Calculated properties

compound	case	theory	remark	core-level Rh 3d5/2 binding energy (from the Fermi level, calibrated to one measured line) [eV]	core-level Rh 3d5/2 binding-energy shift (relative to the substrate's own line) [eV]	initial-state part of the Rh 3d5/2 shift (relative to the substrate's own line) [eV]	final-state (screening) part of the Rh 3d5/2 shift (relative to the substrate's own line) [eV]
clean Rh(111) surface	surface Rh atom (bonded to 9 Rh, and to O of the adsorbate; 0.1 Å above the adsorbate-free surface's top heavy atom) beside intact adsorbed SiMe3(OH), adsorbate coverage of 1.01 per nm²	r2SCAN ΔSCF on r2SCAN+rVV10 geometries	its lab check passed, but had no case like this	307.02	-0.20	-0.26	0.06